Simulation summary

| compound | space group | case | method | density of states within about 0.4 eV of the Fermi level [states/eV per atom] |
|---|---|---|---|---|
| ZrTiSi2 | Pmn21 | Ge substituting for Si (next to 2 Si, 4 Ti and 3 Zr), 25% Ge | DFT (PBEsol) | 0.368 |